PBEsol predicts that Au₃Ag₂ (space group P4/mmm) (in the unit cell of Li₃Ag₂) has a mean nearest-neighbour distance of 2.730 Å and an average distance from the Au site to the atoms in its nearest-neighbour shell of 2.908 Å.
PBE gives CaGa₂P₂ (space group R3̄m) (in the unit cell of CaGa₂As₂) a mean nearest-neighbour distance of 2.634 Å and an average nearest-neighbor distance at the 3-coordinate P site of 2.535 Å.
r2SCAN gives La₄ZrSi₂O₁₂ (space group R3̄) (ε_biax = -2.4% in the (0001) plane, all other strains zero) a mean nearest-neighbour distance of 1.938 Å, a minimum distance from Si to its nearest neighbors of 1.732 Å and a longest Si bond length in the first coordination shell of 1.835 Å.
PBE predicts that Mg₃Cd₃Sn₂O₈ (space group Pmm2) (in the unit cell of Mg₃Cd₃Zn₂O₈) has a mean nearest-neighbour distance of 2.121 Å and an average nearest-neighbor distance at the 6-coordinate Sn site of 2.267 Å.